{"compound": "an intermediate of the gas-phase ligand exchange Sc(Me-amd)Cp2 + Si2H6 → ScHCp2 + CH3NC(CH3)N(CH3)SiH2SiH3", "system": "singlet, with both the old and the new bonds; Me-amd: N,N'-dimethylacetamidinate", "method": "r2SCAN-D4//ωB97X-D3(BJ)", "remark": "not checked against measurements", "enthalpy at 298 K with respect to the infinitely separated reactants [kJ/mol]": 45.1}